Simulation summary

- amorphous InGaZnO4, O atom (bonded to 2 Ga and 2 Zn at 1.87 to 2.24 Å), defect-free, quenched sample 6: r2SCAN with semicore states (remark: such values missed their lab check; a learned potential made the glass) NQCC C_Q for ¹⁷O -2.94 MHz
- α-quartz SiO2 (P3221), Pt on Si's site, charge 0, spin 1, about C2 symmetry, nucleus: O with 2 Si at 1.60 to 1.61 Å, 3.99 Å from the atom with the most spin, mean of 2 alike: r2SCAN on HSE06 geometries ¹⁷O quadrupole coupling constant -4.92 MHz, spin density integrated over the atom's Voronoi cell 0.013 electrons